Q: What does PBE give for MnNiC2O6 (space group R-3)?
A: The calculated energy gap is 1.1 eV.

Q: What does WC give for Cs2AuBiBr6 (space group P4/mmm, No. 123) (at 3 GPa) (remark: doubtful)?
A: The mean density of states in a window of roughly ±0.2 eV centred on EF is 0.143 states/eV per atom.